{"formula": "InGaZnO4 in a low-density amorphous state at 5.53 g/cm³", "case": "Zn atom (bonded to 4 O and 1 H; to 4 O without the defect; 1.83 Å from the defect) at an O vacancy holding two H (charge 0; as two H on metals; the missing O was bonded to 4 In; nearest metals In at 2.1 Å, In at 2.3 Å, In at 2.3 Å, In at 2.5 Å and Zn at 3.5 Å)", "xc": "HSE06 on r²SCAN geometries", "remark": "such values missed their lab check; a learned potential made the glass; the structure isn't a minimum in HSE06", "nuclear quadrupole coupling constant C_Q of ⁶⁷Zn [MHz]": 24.3}